DFT results

Sn₃C₅ (P4̄3m, #215)
functional: PET-MAD-S 1.6 (machine-learned potential)
formation energy: 1.1 eV/atom

Hf2ZrTiO8 (Pm), neutral O vacancy (next to 2 Hf and 1 Ti), 24-atom cell, from the pure elements
functional: PBEsol
formation energy: 5.3 eV

LaBi3 (Pm-3m), (111) surface, 5.8 Å film
functional: LDA (VWN)
remark: doubtful: it includes the strain energy of another functional's geometry
surface energy: 0.6 J/m2

V (Im-3m)
functional: r2SCAN
density of states within about 0.2 eV of the Fermi level: 1.693 states/eV per atom
mean Fermi velocity: 4.056 10⁵ m/s